With r2SCAN, we obtain for the (111) face of Lu2ZnSe4 (space group Fd-3m) a γ_surf of 0.67 J/m².

With the study of adsorption in the RPA (on RPBE's orbitals and r²SCAN's structures), we obtain for the (101) face of anatase titanium dioxide (space group I4_1/amd) (sites: 1) a RPA adsorption energy of OH of 2.49 eV.

Calculations on the (100) face of ScNbRu2 (space group F-43m) with r2SCAN yield a γ_surf of 1.43 J/m².

Calculations on the (010) face of Cs2CaCl4 (space group Pnma) with r2SCAN yield a γ_surf of 0.11 J/m².

With r²SCAN+rVV10, we obtain for LiAgF4 (space group Cmc2_1) a volumetric mass density of 4.45 g/cm3 and a cohesive energy of 3.24 eV atom⁻¹.

Calculations on the (111) face of Pd3AuN (space group Pm-3m) with r2SCAN yield a vacuum work function of 5.30 eV.

Calculations on FeCoNi2 (space group P4/mmm) with r2SCAN yield a net magnetization of 1.50 μB per atom.

With r2SCAN, we obtain for Hf3Pd6In (space group P4/mmm) a shear modulus G of 49 GPa and a modulus of elasticity of 134 GPa.

Calculations on the (100) face of TiSn2O4 (space group P4_2/mbc) with r²SCAN+rVV10 yield a γ_surf of 0.48 J/m².

Calculations on Bi6SeO12 (space group R-3) with r2SCAN yield a net magnetization of 0.00 μB per atom.

With r²SCAN+rVV10, we obtain for NaLiSn2N2 (space group Pmn21) an enthalpy of formation of -0.26 eV atom⁻¹.

Calculations on Y3InN (space group Pm-3m) with r2SCAN yield a net magnetization of 0.00 μB per atom.